Calculated properties

- triclinic Na<sub>4</sub>NiTeO<sub>6</sub> in P-1: r2SCAN+U Ni spin moment magnitude (with SOC) 1.69 μ_B, total spin magnetic moment with spin-orbit coupling 2.00 μB per formula unit
- RbAg2U2S6 in P-1: r2SCAN+rVV10 U spin moment magnitude (with SOC) 1.46 μ_B
- rhombohedral UPuCl<sub>6</sub> in R-3: r2SCAN+U U spin moment magnitude (with SOC) 2.58 μ_B, Pu spin moment magnitude (with SOC) 4.60 μ_B, total spin magnetic moment with spin-orbit coupling 7.75 μB per formula unit
- orthorhombic Bi<sub>2</sub>FeF<sub>11</sub> in Ibam: r2SCAN+U Fe spin moment magnitude (with SOC) 3.99 μ_B
- Mn5Pd6Sn in P2/m: DFT-r2SCAN Mn spin moment magnitude (with SOC) 4.16 μ_B
- BiZrIrO6 in P-31c: DFT-r2SCAN Ir spin moment magnitude (with SOC) 0.69 μ_B, total spin magnetic moment with spin-orbit coupling 1.71 μB per formula unit
- rhombohedral CrV<sub>6</sub>Sb<sub>3</sub>O<sub>24</sub> in R3: r2SCAN+U Cr spin moment magnitude (with SOC) 2.33 μ_B, total spin magnetic moment with spin-orbit coupling 3.00 μB per formula unit
- monoclinic Fe<sub>2</sub>Rh<sub>3</sub>Ir<sub>5</sub> in C2/m: DFT-r2SCAN Fe spin moment magnitude (with SOC) 3.23 μ_B
- Ta2V4In3C3 in C2/c: DFT-r2SCAN V spin moment magnitude (with SOC) 0.46 μ_B
- monoclinic AlCrW<sub>2</sub>O<sub>8</sub> in P2/c: r2SCAN+U Cr spin moment magnitude (with SOC) 2.42 μ_B, W spin moment magnitude (with SOC) 0.39 μ_B
- orthorhombic Na<sub>3</sub>Pu<sub>2</sub>F<sub>8</sub> in Cmmm: r2SCAN+U Pu spin moment magnitude (with SOC) 4.66 μ_B, total spin magnetic moment with spin-orbit coupling 10.73 μB per formula unit
- cubic NbFeIrZn in F-43m: DFT-r2SCAN Fe spin moment magnitude (with SOC) 2.60 μ_B, Ir spin moment magnitude (with SOC) 0.19 μ_B